Compound; System; Theory; Remark; ⁶⁷Zn quadrupole coupling constant (C_Q) [MHz]
amorphous In-Zn-O with In:Zn = 5:1; "Zn atom (bonded to 4 O; 3.48 Å from the defect) at an O vacancy holding one H (charge -1; as H on metal; the missing O was bonded to 3 In; nearest metals In at 1.9 Å, In at 2.0 Å, In at 3.4 Å, In at 3.5 Å and Zn at 3.5 Å)"; LAK on r²SCAN geometries; "such values missed their lab check; a learned potential made the glass; it may ionize in a larger cell; metals trap two of the electrons, and in HSE06 such forms are almost never as stable as charge +1"; 25.1